DFT results

PdFeB2 [Amm2], +2.4% biaxial strain in the (001) plane, other dimensions held; GGA-PBE (remark: doubtful); E_strain: 16.16 meV per atom
Cu3AgTa2 [P3m1]; r²SCAN; electronic density of states near the Fermi level (within about 0.2 eV): 0.602 states/eV per atom
Y2GaInN4 [R3m]; LAK (remark: doubtful: it includes the strain energy of another functional's geometry); formation energy: -0.88 eV per atom
In2FeNiSm [I-4m2]; MACE-MPA-0 (machine-learned potential) (remark: doubtful: it relaxed to a cell whose proportions differ from the given one's by over 8%); formation energy: -0.01 eV per atom
Ga6P4SbAs [Cm]; GGA-PBE; m_e*: 0.10 m_0
GaIn2Se4, free-standing 2D crystal, +1.5% biaxial strain in its plane; GGA-PBEsol; electronic density of states near the Fermi level (within about 0.2 eV): 0.410 states/eV per atom; E_strain: 2.537 meV per atom; mean in-plane 2D stress (positive = tensile): 1.421 N/m
AgCs3O [P6_3/mmc], -2% biaxial strain in the (10-10) plane; LDA; atomic volume: 34.2 Å^3/atom
Cr3FeSi4 [R3]; MACE-MPA-0 (machine-learned potential); bulk modulus: 168 GPa